Simulation summary

When Mg2Pb in Fm-3m (+1.5% biaxial strain in the (001) plane, other dimensions held) is calculated with PET-OMat-S (machine-learned potential), the energy relative to the unstrained cell is 3.215 meV/atom and the mean in-plane stress, positive in tension is 1.261 GPa.
We ran DFT (PBE) on Ba1 Ca1 O6 Ti2 in P4/mmm ((110) plane strained biaxially by +1.5%) (remark: doubtful) and found that its hole mass (harmonic mean over directions) is 1.263 m_e.
We ran DFT (PBE) on Al3 Co4 Fe1 in P4/mmm and found that its density of states within about 0.2 eV of the Fermi level is 0.388 states/eV per atom, its spin polarisation near the Fermi level is 53.74 % and its largest spin moment on one atom is 2.791 μB.
When Sb2 Se3 Y4 in P-43m (in the unit cell of Y4Sb2Te3) is calculated with DFT (PBE), the calculated band gap is 0.41 eV.